* Si(111) with one H on each top Si atom, etch step (*Si)3SiF + HCl(g) → (*Si)2SiClF + *SiH (HCl breaking the Si-Si back bond), 1.15 nm² cell: r2SCAN+rVV10 zero-point correction to the activation barrier from the adsorbed state -0.06 eV, zero-point correction to the apparent activation barrier, measured from the separated reactants -0.02 eV, ZPE correction to E_ads before reaction 0.04 eV, zero-point contribution to the reaction energy, referenced to the separated reactants and taken to the product 0.07 eV